crystal; symmetry; system; theory; remark; result
stibnite Sb2S3; Pnma; Ir on Sb's site, on the 4c site with 5 S neighbours at a mean 2.70 Å; HSE06; this charge state isn't settled; "nearest-neighbour Ir–S distance, charge state -4 2.33 Å; iridium displacement from the lattice site in the -4 charge state 0.43 Å"
3R-MoS2; R3m, #160; Ir at the Mo position (Ir(Mo)); DD-RSH-CAM; -; "nearest-neighbour Ir–S distance, charge state -2 2.28 Å; iridium displacement from the lattice site in the -2 charge state 0.67 Å"